Within rev-vdW-DF2, the reaction Al(CH3)3* → Al(CH3)2* + CH3* on Al/Sc-terminated Al3Sc(111) precovered with 5.2 I per nm² (1.16 nm² cell) (remark: this method missed its lab check on clean surfaces' barriers; the layer rearranges into a higher form than its reference, and a lower one may exist; it binds differently on the clean surface) is found to have an energy of the transition state less that on the clean surface, both relative to the gas of 0.78 eV. Within HSE06 (relaxed in HSE06), the Cl_O defect in a-In-Zn-O (In/Zn = 1/2) (remark: a learned potential made the glass; not checked against measurements; the sites that gave a value needn't be typical; some of the neutral vacancies are shallow in r2SCAN, and may ionise in a larger cell) is found to have a standard deviation over sites of the Fermi level, counted upwards from the conduction band minimum, at which the ion takes two electrons and parts into a neutral O vacancy and a distant ion (charge +1) of 0.19 eV.